Calculated properties

NiYSi (P4/nmm) | LDA | density of electronic states g(E) within roughly 0.2 eV on either side of the Fermi level 0.906 states/eV per atom
ScSrBa2 (F-43m) | rMS-RPBEl | density of electronic states g(E) within roughly 0.2 eV on either side of the Fermi level 1.538 states/eV per atom | Fermi-surface average of vF 1.963 10⁵ m/s
CuMo3 (Pm-3n) | LDA+SOC | density of electronic states g(E) within roughly 0.2 eV on either side of the Fermi level 0.774 states/eV per atom
AuCuDy2 (Fm-3m), +1.5% shear strain between [110] and [001] | PBEsol | density of electronic states g(E) within roughly 0.2 eV on either side of the Fermi level 3.974 states/eV per atom | Fermi-surface average of vF 0.865 10⁵ m/s | DOS spin polarization near EF -85.83 % | largest single-site spin moment (m_max) 4.655 μ_B | energy difference ΔE with respect to the unstrained lattice -51.82 meV atom⁻¹ | shear stress σs 0.372 GPa
InPd2Ca2 (Immm) | rev-vdW-DF2 | density of electronic states g(E) within roughly 0.2 eV on either side of the Fermi level 0.567 states/eV per atom
CrVB2 (Amm2), at 10 GPa | r²SCAN | density of electronic states g(E) within roughly 0.2 eV on either side of the Fermi level 0.500 states/eV per atom | Fermi-surface average of vF 3.797 10⁵ m/s
Mg3Cu2 (P-3m1) | HSE06 | density of electronic states g(E) within roughly 0.2 eV on either side of the Fermi level 0.417 states/eV per atom
Ti3CN2 (P-3m1) | mBEEF | density of electronic states g(E) within roughly 0.2 eV on either side of the Fermi level 0.374 states/eV per atom
Cu4TiLi (F-43m), on the lattice of LiZrCu4 | r²SCAN | density of electronic states g(E) within roughly 0.2 eV on either side of the Fermi level 0.739 states/eV per atom
YNb2B6 (P6/mmm) | optB88-vdW | density of electronic states g(E) within roughly 0.2 eV on either side of the Fermi level 0.244 states/eV per atom
Ga4V2Ca (I4/mmm) | AM05 | density of electronic states g(E) within roughly 0.2 eV on either side of the Fermi level 0.717 states/eV per atom
BiSbAs2 (R3m), +1% uniaxial strain along [1-100] | rVV10 | density of electronic states g(E) within roughly 0.2 eV on either side of the Fermi level 0.174 states/eV per atom | Fermi-surface average of vF 4.794 10⁵ m/s | energy difference ΔE with respect to the unstrained lattice 0.532 meV atom⁻¹ | uniaxial normal stress (compression negative) 0.577 GPa
Pd3PtNb2 (Pmm2) | optB88-vdW | density of electronic states g(E) within roughly 0.2 eV on either side of the Fermi level 0.641 states/eV per atom
MnCuZn6 (P4/mmm) | r²SCAN | density of electronic states g(E) within roughly 0.2 eV on either side of the Fermi level 0.267 states/eV per atom | DOS spin polarization near EF -23.89 % | largest single-site spin moment (m_max) 3.657 μ_B
InZrHf2C (P4/mmm) | r²SCAN | density of electronic states g(E) within roughly 0.2 eV on either side of the Fermi level 0.476 states/eV per atom | direction-averaged ωp 3.383 eV | ωp (basal plane) 3.246 eV | c-axis Drude plasma frequency 3.641 eV | directionally averaged resistivity–mean free path product 18.50 10⁻¹⁶ Ω m² | ρ0λ within the basal plane 19.73 10⁻¹⁶ Ω m²
Ga2IrRu (P4/mmm) | MS1 | density of electronic states g(E) within roughly 0.2 eV on either side of the Fermi level 0.333 states/eV per atom